Calculated properties

the reaction CH2CHCCH2O* + O* → CHCHCCH2O* + OH* on Ru(10-15); harmonic transition-state theory on r2SCAN+rVV10//rev-vdW-DF2 (remark: the same calculation in rev-vdW-DF2 missed its lab check on barriers); log10(kf/s⁻¹) at 200 °C, per site at unit coverages -1.6; log10(kf/s⁻¹) at 300 °C, per site at unit coverages 0.9; log10(kf/s⁻¹) at 400 °C, per site at unit coverages 2.7; log10 kb (s⁻¹ per site, unit coverages) at 300 °C 0.6
the reaction SiH4* → SiH3* + H* on Mo(110) precovered with 8.0 O per nm², 1.12 nm² cell; harmonic transition-state theory on r2SCAN+rVV10//rev-vdW-DF2 (remark: the same calculation in rev-vdW-DF2 missed its lab check on clean surfaces' barriers; the layer rearranges into a higher form than its reference, and a lower one may exist; an adsorbed state may be short-lived; it may split as it lands); log10(k1/s⁻¹), forward step, T = 200 °C 9.9; log10(k1/s⁻¹), forward step, T = 300 °C 10.5; log10(k1/s⁻¹), forward step, T = 400 °C 10.9
dissociation step *Rh(C2H4)2 → *Rh(C2H4) + *C2H4 on the (211) facet of Rh; harmonic transition-state theory on optB88-vdW//rev-vdW-DF2 (remark: the same calculation in rev-vdW-DF2 missed its lab check on barriers; a pose with a barely broken bond is lower; the barrier may be too low, as DFT didn't follow the whole path; an earlier saddle may be higher); log10(k1/s⁻¹), forward step, T = 200 °C 7.9; log10(k1/s⁻¹), forward step, T = 300 °C 8.7; log10(k1/s⁻¹), forward step, T = 400 °C 9.3